Calculated properties

We ran HSE06 hybrid DFT on Zn2STe (R3m) (+5.4% shear strain between [0001] and [1-100]) (remark: without LO-TO splitting) and found that its highest Γ-point phonon frequency is 324 cm^-1. We ran DFT (PBEsol) on Cd3Mg2Se2Te3 (R3m) (remark: without LO-TO splitting) and found that its highest Γ-point phonon frequency is 302 cm^-1. We ran PET-OMat-S (machine-learned potential) on Ni7Al (I4/mmm) (+1.5% biaxial strain in the (100) plane) (remark: without LO-TO splitting) and found that its highest Γ-point phonon frequency is 330 cm^-1. We ran HSE06 hybrid DFT on A15 V3Au (+1.6% biaxial strain in the (110) plane, other dimensions held) (remark: without LO-TO splitting) and found that its highest Γ-point phonon frequency is 267 cm^-1.